Simulation summary

Calculations on ScFeAl [Imma] with r2SCAN meta-GGA yield a formation energy of -0.37 eV per atom.
With r2SCAN meta-GGA, we obtain for Ti2MoFe6 [P-3m1] a largest atom-resolved magnetic moment of 2.76 Bohr magnetons, a net magnetization of 1.04 T, a spin polarization ratio at the Fermi energy (absolute value) of 6 % and an energy gain of the FM state over the most stable alternative spin configuration of 12 meV per magnetic atom.
Calculations on Rb2Ba5MgFe4W2O19 [P63mc] with r2SCANh yield a volume of 14.6 A^3/atom.
Calculations on the (021) surface of LiClO4 [Pnma] with r2SCAN meta-GGA yield a surface energy σ of 0.20 J/m^2.